DFT results

[r2SCAN meta-GGA] SnInCo₃Ge (Cmmm): magnetic moment = 0.00 μB per atom
[r2SCAN meta-GGA] CuBa (P6₃/mmc): volume = 35.9 Å³ per atom
[r2SCAN meta-GGA] bismuthinite (bismuth sulfide): density = 6.55 g/cm³, energy above competing phases = -83 meV/atom, cohesive energy = 3.11 eV/atom; vs measured: density 6.808 g/cm³ (bismuthinite, 299 K, X-ray cell volume), cohesive energy 2.89 eV per atom (heats of formation)
[r2SCAN+U] MnTiCl5 (I41/a): formation energy = -1.77 eV per atom
[r2SCAN+rVV10] Ruddlesden-Popper Zr₃Ba₄S₁₀ (I4/mmm): volume = 26.2 Å³ per atom
[r2SCAN meta-GGA] SrPtP (P63/mmc): shear modulus = 41 GPa, Young's modulus = 107 GPa
[PBE0] PbSbF₅ (Cm): theoretical band gap = 6.47 eV
[HSE06 hybrid DFT] MgLiFrI₄ (I222): theoretical band gap = 4.92 eV
[DFT (PBE)] MgSm₂Si₂ (P4/mbm): density = 5.52 g/cm³, energy above competing phases = -61 meV/atom, states at Fermi level = 0.40 per eV per atom
[r2SCAN meta-GGA] Zn₆K₂O₇ (P4₂/mnm): theoretical least direct gap = 1.40 eV
[r2SCAN meta-GGA] aluminum phosphate (C2): formation energy = -2.85 eV per atom; vs measured: AlPO4 (phase not stated): formation enthalpy -1733 kJ/mol (298 K)
[r2SCAN meta-GGA] triiron silicide (Fm3̄m): density = 7.31 g/cm³, energy above competing phases = -13 meV/atom, cohesive energy = 4.87 eV/atom, states at Fermi level = 0.69 per eV per atom; vs measured: density 7.24 g/cm³ (X-ray)
[r2SCAN meta-GGA] lanthanum gallate (Pm3̄m): formation energy = -2.93 eV per atom
[r2SCAN+rVV10] ScFeLiS₃ (P6₃22): theoretical least direct gap = 0.74 eV
[r2SCAN+U+rVV10] WTcCl6 (C2/m): density = 4.37 g/cm³, energy above competing phases = 17 meV/atom
[r2SCAN meta-GGA] AlAgTl₂F₆ (Fm3̄m): magnetic moment = 0.00 μB per atom
[r2SCAN meta-GGA] Ni₂CuNaO₆ (C2/m), spin polarisation off: formation energy = -0.94 eV per atom
[r2SCAN+rVV10] BeLiN (P6₃mc): bulk modulus = 119 GPa
[r2SCAN+U] TiKF₄ (P2₁/m): magnetic moment = 0.00 μB per atom
[r2SCAN meta-GGA] Sr2OsO5 (C2/m): magnetic moment = 0.00 μB per atom
[r2SCANh] BiLaO₂Cl₂ (P4mm): formation energy = -2.46 eV per atom
[HSE06 hybrid DFT] SnInAgS₄ (Imma): theoretical least direct gap = 1.62 eV
[r2SCAN meta-GGA] PbHf₃ (R3m): density = 13.28 g/cm³, cohesive energy = 5.46 eV/atom, states at Fermi level = 0.73 per eV per atom
[r2SCAN meta-GGA] Fe4BP (I422): volume = 10.2 Å³ per atom